Simulation summary

tetragonal Ni6CuAgGa4 (I4/mmm, tetragonal); PET-OMat-S (machine-learned potential) (remark: doubtful: it relaxed to a cell whose proportions differ from the given one's by over 8%); C11: 236.1 GPa; C12: 59.38 GPa; C13: 145.0 GPa; C33: 156.2 GPa; C44: 78.54 GPa
HfTiRh6In4 (Amm2), +1% biaxial strain in the (001) plane; r²SCAN; distance from rhodium to the furthest atom in its first coordination sphere: 3.473 angstrom; strain perpendicular to the (001) plane: -1.090 %
cubic trilithium nitride (Pm-3m, cubic); r²SCAN; calculated VBM–CBM gap: 1.2 eV; vs expt.: Li3N (P6/mmm): band gap = 2.2 eV (300 K)
hexagonal Ta2GaSi (P6_3/mmc, hexagonal); rSCAN (remark: doubtful: it includes the strain energy of another functional's geometry); ΔH_f: -0.1 eV atom⁻¹
cubic barium tin oxide (Pm-3m, cubic), at 12 GPa; rigid-ion Morse (force field); bulk modulus B_0: 209 GPa; vs expt.: BaSnO3 (cubic, Pm-3m) at ambient pressure: bulk modulus = 146 GPa (ceramic)
Cr2Rh3 (I4/mmm); LDA (remark: doubtful: it includes the strain energy of another functional's geometry); ΔH_f: -0.1 eV atom⁻¹
orthorhombic VPtGa (Cmcm, orthorhombic), -1.5% uniaxial strain along [010]; PBEsol; distance from platinum to the furthest atom in its first coordination sphere: 2.827 angstrom; ⟨ε_⊥⟩: 0.503 %
tetragonal Al7NSb6 (I-4m2, tetragonal); HSE06; ΔH_f: -0.2 eV atom⁻¹
monoclinic Au2ZnSiS2Te2 (C2, monoclinic); PET-MAD-S 1.6 (machine-learned potential); volume: 25 Å³ per atom
Cr2GaN (R3m), spins ferromagnetic; r²SCAN (remark: doubtful); ΔH_f: -0.3 eV atom⁻¹
tetragonal In5GaTe8 (I-4, tetragonal), at 2 GPa; r²SCAN; density of states within about 0.4 eV of the Fermi energy: 0.246 states/eV per atom
triclinic C10H10Cl2CdN6O2 (P-1, triclinic), +1.2% biaxial strain in the (001) plane; r2SCANh; calculated VBM–CBM gap: 3.7 eV
tetragonal ScZr4TiGe4 (P4/m, tetragonal); HISS+SOC; volume: 19 Å³ per atom
PVO4 (Cmcm); PBEsol; ΔH_f: -1.8 eV atom⁻¹
tetragonal Hf4AgIn3 (I4/mmm, tetragonal), +1% biaxial strain in the (100) plane; PBEsol; volume: 20 Å³ per atom
tetragonal Cu5Zn4In (P4/mmm, tetragonal); MACE-MPA-0 (machine-learned potential); volume: 14 Å³ per atom